{"formula": "Y2TeS", "sg": "R-3m, #166", "xc": "DFT (r2SCAN)", "remark": "doubtful", "Drude ħω_p (c-axis component) [eV]": 1.188, "ρλ along the c-axis [10⁻¹⁶ Ω m²]": 142.2}
{"formula": "Ba2ZrPbO6", "sg": "Fm-3m, #225", "case": "+1% uniaxial strain along [111], other dimensions held", "xc": "PBEsol0", "theoretical band gap [eV]": 4.42}
{"formula": "NaLiZn2I6", "sg": "Cm, #8", "xc": "DFT-PBEsol", "GH [GPa]": 6.59, "polycrystalline Young's modulus (Hill) [GPa]": 17.34, "νH": 0.315, "polycrystalline longitudinal sound velocity [km/s]": 2.328, "speed of sound (shear waves, polycrystal) [km/s]": 1.209}
{"formula": "Lu2AlGaN4", "sg": "C2/m, #12", "xc": "DFT (r2SCAN)", "mean Lu-site bond distance (CN = 6) [Å]": 2.301}
{"formula": "V2WIn", "sg": "P4/mmm", "case": "on the lattice of Ti2WIn", "xc": "DFT-PBEsol", "mean distance to the closest neighbouring atom [Å]": 2.725, "mean V-site bond distance (CN = 9) [Å]": 2.795}
{"formula": "CuAlSnSe4", "sg": "I-4, #82", "case": "-2% biaxial strain in the (001) plane", "xc": "DFT-PBEsol", "volume [A^3/atom]": 23.7}
{"formula": "Zn4AsPN6", "sg": "Cm, #8", "case": "-1% biaxial strain in the (010) plane", "xc": "PET-OMAD-S (machine-learned potential)", "volume [A^3/atom]": 10.9}
{"formula": "Al3AsSb2", "sg": "P3m1", "case": "-2.4% biaxial strain in the (0001) plane", "xc": "DFT (r2SCAN)", "volume [A^3/atom]": 26.3}